An ordered alloy with gallium at a site fraction x = 1/2 on the aluminum sublattice of aluminum nitride AlN (P63mc, #186) (wurtzite phase, neutral AlGaN2 cell with P3m1 symmetry, Ga ordered in complete (0001) layers, under uniaxial tensile stress along [0001]) was studied in GGA-PBEsol, where its tensile Cauchy stress σ at a strain of 1% equals 3.43 GPa, its tensile Cauchy stress σ at a strain of 2.5% equals 8.61 GPa, its tensile Cauchy stress σ at a strain of 5% equals 17.1 GPa, its tensile Cauchy stress σ at a strain of 7.5% equals 24.7 GPa, its tensile Cauchy stress σ at a strain of 10% equals 31.2 GPa and its tensile Cauchy stress σ at a strain of 12.5% equals 35.7 GPa.

An O atom (bonded to 2 Ga and 1 Zn at 1.85 to 2.12 Å) in amorphous oxide of Ga and Zn in the atomic ratio 5:1 (defect-free, melt-quenched sample 1) was studied in r²SCAN with semicore states (remark: such values missed their lab check; a learned potential made the glass), where its ¹⁷O quadrupole coupling constant (C_Q) equals 5.68 MHz.

an epitaxial Os film lattice-matched in plane to the bare TiN(100) substrate (3 atomic layers) was studied in r²SCAN+rVV10, where its electron work function equals 5.06 eV, its closest film–substrate contact to N, first film layer equals 2.01 Å, its Bader atomic charge averaged over the first layer equals -0.19 e, its layer-resolved Hirshfeld spin moment per atom of the top layer, absolute value equals 0.97 μ_B and its d-band centre of the outermost atomic layer, referenced to the Fermi energy equals -1.41 eV.

Si on the N site in BN (F-43m, #216) (q = +2, 3 unpaired spins) was studied in r2SCAN meta-GGA, where its Si off-centering distance d_off equals 0.00 Å.

Within r2SCAN meta-GGA, an O atom (bonded to 1 In, 1 Ga and 1 Zn; 2.66 Å from the defect) at interstitial H (charge -1; as H on metal; nearest metals Zn at 1.7 Å, Zn at 1.7 Å, Ga at 2.5 Å, Zn at 3.0 Å and Ga at 3.2 Å) in amorphous InGaZnO_x (In/Ga/Zn molar ratio 1/1/2) (remark: not checked against measurements; a learned potential made the glass; usually not the lowest form at this charge; without the cell's charged background, about 0.2 eV higher per unit of positive charge; with the core hole its sign may differ) is found to have an O 1s binding energy shift in the initial-state approximation, relative to the O mean in the pristine film of -0.28 eV and an initial-state chemical shift of the O 1s XPS binding energy from the same atom's defect-free value of -0.38 eV.

Within transition-state theory on rev-vdW-DF2//r²SCAN+rVV10, MoOF4 adsorbed on a full inhibitor layer of acetylacetone (enol) (bound by Hacac → C5H7O2* + ½ H2; 2.7 per nm²) on bare W(110) (1.48 nm² cell, gas at 10 Pa) (remark: not checked against measurements; the adsorbed precursor is ionized, so this holds only at about one per cell; with estimated vibrations) is found to have a log10 θeq of the intact molecule at 400 °C, neglecting reactions of -6.0.

a free pair of neutral beryllium and tungsten atoms (lowest electronic state found, head-on collision, vs. center-of-mass energy) was studied in scalar-relativistic MP2 (remark: not checked against measurements; lacks spin-orbit coupling, which matters here), where its r_min(E = 1 eV) equals 1.736 Å, its r_min(E = 3 eV) equals 1.588 Å, its r_min(E = 10 eV) equals 1.302 Å, its r_min(E = 30 eV) equals 1.038 Å and its r_min(E = 100 eV) equals 0.790 Å.

Within r2SCAN meta-GGA, magnesium on the molybdenum sublattice at the γus configuration for (112) slip by 1/2[11-1] in Mo (Im-3m, #229) is found to have a net atomic charge of Mg from Bader analysis, site nearest the fault plane of 1.54 e, a shortest interatomic distance from Mg at the site adjacent to the fault plane (closest site) of 2.737 Å, a magnesium Bader net charge away from the fault (bulk-like site) of 1.56 e, a distance between Mg and its closest neighboring atom, far from the fault of 2.776 Å and a defect relaxation volume away from the fault, in the bulk-like region of 0.8 Å3.

Within transition-state theory on rev-vdW-DF2//r²SCAN+rVV10, the reaction [C6H3N3]H* + RuO4 → [C6H3N3]ORuO2(OH)* at a full inhibitor layer of benzotriazole (bound by benzotriazole + NH2* → C6H4N3* + NH3; 3.4 per nm²), less one molecule per cell, on a-Si3N4 with 4.3 NH2/nm² and 4.3 NH/nm² (A = 1.16 nm², P = 10 Pa) (remark: not checked against measurements; its edge-sharing tetrahedra may be unusually reactive; one patch of a glass that a learned potential made; the slab has a lower form; with estimated vibrations) is found to have a common logarithm of the net per-site reaction rate in s⁻¹ at 150 °C, competition from other reactions ignored of -4.7, a common logarithm of the net per-site reaction rate in s⁻¹ at 250 °C, competition from other reactions ignored of -3.7 and a common logarithm of the net per-site reaction rate in s⁻¹ at 350 °C, competition from other reactions ignored of -3.2.

Cu on the Hf site in ordered Hf0.5Zr0.5O2 (Pc, #7) (total magnetic moment 3 μB for q = 0 and 2 μB for q = -1) was studied in HSE06 hybrid DFT (remark: the same atoms are lower as another defect; the spin is unsure; the host also self-traps holes; such energies were too low in their lab check), where its vertical optical ionization energy, hole to the valence band, initial charge state 0 equals 2.21 eV.

Co on the Si site in 4H-SiC (at the h site of Si, total magnetic moment 3 μ_B for q = 0 and 4 μ_B for q = -1, metastable configuration for q = 0) was studied in DD-r²SCAN (remark: the spin is unsure; such values missed their lab check), where its vertical emission energy for radiative capture of an electron by the defect in charge state 0 equals 2.21 eV, its vertical excitation energy from the defect level to the CBM, initial charge state -1 equals 2.79 eV, its classical (Franck-Condon) emission energy for radiative hole capture at charge -1 equals 0.71 eV and its vertical optical ionization energy, hole to the valence band, initial charge state 0 equals 1.29 eV.

the gas-phase reaction Al(CH3CH(CH3)O)(CH3)2 + Si(OH)(CH3)(OSiH3)2 → Al(OSi(CH3)(OSiH3)2)(CH3)2 + CH3CH(CH3)OH (second reactant: a molecular model of a silanol beside a methyl; surface modeled: a low-k organosilicate) was studied in ωB97X-D3(BJ) (remark: the pair has a much lower bound form, so the molecule may stay on the site instead; the new group bends back onto the metal, which a surface may not allow), where its change in entropy from reactants to products at 298 K and 1 bar equals -41.7 J/(mol K) and its ΔZPE of reaction equals 5.4 kJ mol⁻¹.

Within PBE0-D3(BJ), the gas-phase reaction WO2Cl2 + NH3 → WO2Cl(NH2) + HCl (remark: not checked against measurements) is found to have a reaction enthalpy ΔHr at T = 298 K of 30.6 kJ mol⁻¹ and a ΔS(298 K, 1 bar) for the reaction of -1 J/(mol K).

Within r2SCAN meta-GGA, an O atom (bonded to 2 In, 1 Ga and 1 Zn; 2.94 Å from the defect) at an O vacancy holding two H (charge +2; as one H on metal and a hydroxyl; the missing O was bonded to 2 In and 2 Zn; nearest metals In at 1.9 Å, In at 2.1 Å, Zn at 2.4 Å, Zn at 3.1 Å and Ga at 3.6 Å) in amorphous InGaZnO4 of low density (5.53 g/cm³) (remark: such values missed their lab check; a learned potential made the glass; the sign means little, as η is near 1) is found to have a ¹⁷O quadrupole coupling constant (C_Q) of 2.75 MHz and a quadrupolar asymmetry parameter ηQ of 0.99.

Mn on the Hf site in baddeleyite-type HfO2 (total magnetic moment 3 μB for q = 0 and 4 μB for q = -1) was studied in HISS, where its offset ΔQ of the potential energy curve minima for charge states 0 and -1 equals 2.59 amu^½ Å and its largest atomic displacement between the 0 and -1 charge states equals 0.25 Å.

Within r²SCAN+rVV10, lone silver adatom on suspended monolayer 1H-WSe2 with one W and three of its coordinating Se atoms missing, cut from the upper surface (saddle-point geometry for through-sheet diffusion) is found to have an energy cost of deforming the sheet of 0.74 eV.

Within optB88-vdW//rev-vdW-DF2, SiI3CH3(ads) → SiI2CH3(ads) + I(ads) on Si-terminated PtSi(011) (axes b < a < c) (remark: not checked against measurements) is found to have a reaction energy relative to isolated adsorbed species, without coadsorbate interactions of -1.55 eV.

The reaction Si-H* + BCl3 → Si-Cl* + BHCl2 on Si(110), with one H on each top Si atom (1.25 nm² cell) was studied in optB88-vdW//r²SCAN+rVV10 (remark: r2SCAN+rVV10 missed its lab check on barriers), where its activation barrier from the adsorbed state equals 0.96 eV and its transition-state energy referenced to the reactants at infinite separation equals 0.57 eV.

Within LAK, Rh2MoO6 (P42/mnm) (r2SCAN structure) (remark: it has a gap, or nearly one, in some functional, so may be no metal) is found to have a ρ₀λ product along a (constant mean free path approximation) of 132 ×10⁻¹⁶ Ω m², a ρ₀λ product along c (constant mean free path approximation) of 100 ×10⁻¹⁶ Ω m² and a product of bulk resistivity and electron mean free path ρ0λ (constant λ, conductivity averaged over directions) of 119 ×10⁻¹⁶ Ω m².

Within transition-state theory on r²SCAN+rVV10 with RPBE's prefactor, a single Mo adatom on Co(0001) under 3% of biaxial compression (remark: not checked against measurements) is found to have a single-path hopping rate in the most favourable direction at 25 °C of 4.4e+09 s⁻¹, a single-path hopping rate in the most favourable direction at 100 °C of 1.6e+10 s⁻¹ and a single-path hopping rate in the most favourable direction at 250 °C of 7.4e+10 s⁻¹.

the reaction Al(CH2CHCH2)(CH3)2* → Al(CH2CHCH2)(CH3)* + CH3* on Al/Co-terminated CoAl(110) was studied in optB88-vdW//rev-vdW-DF2 (remark: the same calculation in rev-vdW-DF2 missed its lab check; the path may not begin at the reactant's pose), where its transition-state level on the energy profile, with the gas-phase reactant as zero equals -2.14 eV.

Li2RhIn (F-43m) (r2SCAN structure) was studied in PBEsol + Boltzmann transport with a constant mean free path (remark: the same calculation in r2SCAN missed its lab check; the mean Hall coefficient's sign depends on the scattering that is assumed), where its low-field ordinary Hall constant at 295 K (positive if hole-like) equals -0.377 ×10⁻¹⁰ m³/C.

The reaction P-O + H2O → P-OH + H-O of one molecule with one P-O bond in borophosphosilicate glass with three B and two P to 14 Si (modelled as Si28B6P4O75) (at one 1.57 Å bond picked as typical, with the attacked P bonded to 4 O, and the leaving O to 1 P and 1 Si at an angle of 127° to the bond, in the product) was studied in r²SCAN+rVV10 (remark: the glass is a bond-switching model), where its P(attacked)–O(leaving) distance equals 3.31 Å, its distance between the attacked P and the O of the molecule equals 1.56 Å, its distance between the O of the molecule and the transferred H equals 3.96 Å and its d(O_leaving–H_transferred) equals 0.98 Å.

an O vacancy near the interface of amorphous Al2O3 on amorphous InGaZnO4 (2.4 Å into the amorphous InGaZnO4 from interface 1, total charge +1, reaction: H in the O vacancy → the vacancy + H on a nearby anion) was studied in r²SCAN + harmonic transition-state theory (remark: one path at one site in one model; the reactants have a lower arrangement; only H's modes are counted; no tunnelling; not checked against measurements), where its deuterium kinetic isotope effect (kH/kD) on the forward rate constant at 125 °C equals 2.0 and its deuterium kinetic isotope effect (kH/kD) on the forward rate constant at 400 °C equals 1.6.